According to DFT-PBEsol, In2Ga3AlN6 (space group Cm, #8) (-0.75% biaxial strain in the (100) plane) has a CBM effective mass of 0.11 m_e.

According to DFT-PBEsol, Ca3HfTiO7 (space group I4mm) has a CBM effective mass of 0.65 m_e.

At the DFT (r2SCAN) level, In2YAlN4 (space group Ama2, #40) shows a CBM effective mass of 0.16 m_e.

According to DFT (LDA), hexagonal cesium magnesium trichloride (space group P63/mmc, #194) has a CBM effective mass of 0.34 m_e.

At the DFT-PBE level, InAl4BN6 (space group P3m1, #156) shows a CBM effective mass of 0.49 m_e.

According to DFT (LDA), NaLiAs2Se4 (space group Cm, #8) (+2% uniaxial strain along [010], other dimensions held) (remark: doubtful) has a CBM effective mass of 0.12 m_e.

According to WC, Mg5S4Se (space group Cm) has a CBM effective mass of 0.23 m_e.

At the optB88-vdW level, Y6ScInN8 (space group P2/m, #10) (+0.5% biaxial strain in the (001) plane) shows a CBM effective mass of 0.25 m_e.

According to DFT-PBE, MgZnSSe (space group P3m1, #156) (-1% biaxial strain in the (0001) plane) has a CBM effective mass of 0.20 m_e.

At the DFT-PBE level, SrSnS3 (space group Pnma) (+3% uniaxial strain along [100]) shows a CBM effective mass of 0.53 m_e.

According to AM05, rubidium hexafluoroantimonate (RbSbF6) (space group R-3, #148) (+2.4% biaxial strain in the (10-10) plane, other dimensions held) has a CBM effective mass of 1.06 m_e.

According to DFT-PBE, GeSnBr2I2 (space group R3m) (+1.2% uniaxial strain along [1-100]) has a CBM effective mass of 0.37 m_e.

According to DFT (r2SCAN), PbHf2SiO8 (space group Pm, #6) has a CBM effective mass of 0.48 m_e.

At the DFT-PBEsol level, GeSi7 (space group R3m, #160) (-1.6% biaxial strain in the (0001) plane) (remark: doubtful: the gap is so narrow that the bands may be inverted) shows a CBM effective mass of 0.27 m_e.

According to DFT-PBE, HfZr2GeO8 (space group I-4) has a CBM effective mass of 1.25 m_e.

At the DFT-PBE level, titanium orthosilicate (TiSiO4) (space group R-3m, #166) shows a CBM effective mass of 3.28 m_e.

At the DFT (r2SCAN) level, Al2Se2ClBr (space group Pmm2, #25) shows a CBM effective mass of 0.99 m_e.

According to DFT-PBE, K2TaNbO6 (space group R3m, #160) has a CBM effective mass of 0.63 m_e.

According to rSCAN, cotunnite (lead dichloride) (space group Pnma, #62) (+3.6% biaxial strain in the (010) plane, other dimensions held) has a CBM effective mass of 1.15 m_e.

At the DFT-PBEsol level, tin(IV) nitride (Sn3N4) (space group P31c, #159) shows a CBM effective mass of 0.09 m_e.

According to WC, cubic perovskite lanthanum aluminum oxide (+1.12% shear strain between [001] and [110]) has a CBM effective mass of 0.53 m_e.

According to DFT-PBEsol, griceite (lithium fluoride) (at 5 GPa) has a CBM effective mass of 0.94 m_e.

At the DFT-PBE level, AlGaAs2 (space group P3m1, #156) shows a CBM effective mass of 0.05 m_e.

At the WC level, BaCd2P2 (space group P-3m1) (+1% biaxial strain in the (11-20) plane, other dimensions held) shows a CBM effective mass of 0.05 m_e.

At the DFT-PBE level, W2MoO9 (space group Cmmm, #65) (-1% biaxial strain in the (010) plane) (remark: doubtful: the gap is so narrow that the bands may be inverted) shows a CBM effective mass of 0.23 m_e.

At the vdW-DF level, scandium aluminate (ScAlO3) (space group R32, #155) (remark: doubtful) shows a CBM effective mass of 2.04 m_e.

According to GFN1-xTB (tight binding), HfTi3O8 (space group Cmmm, #65) (+1.5% biaxial strain in the (010) plane) (remark: doubtful) has a CBM effective mass of 1.46 m_e.

According to PBE+D3(BJ), β-NaS (space group P63/mmc) has a CBM effective mass of 0.47 m_e.

At the DFT (LDA) level, gallium(III) nitride (GaN) (space group P63/mmc, #194) shows a CBM effective mass of 0.18 m_e. In the lab, GaN (P63mc) shows an electron mass of 0.2 m_e.

According to DFT-PBE, Zn2STe (space group P-4m2) (-2.25% biaxial strain in the (110) plane) has a CBM effective mass of 0.12 m_e.

According to DFT (r2SCAN), ScAlIn2O6 (space group R3, #146) (+2.4% biaxial strain in the (10-10) plane, other dimensions held) has a CBM effective mass of 0.33 m_e.

According to DFT-PBE, Ga2AlP2As (space group P3m1, #156) has a CBM effective mass of 0.10 m_e.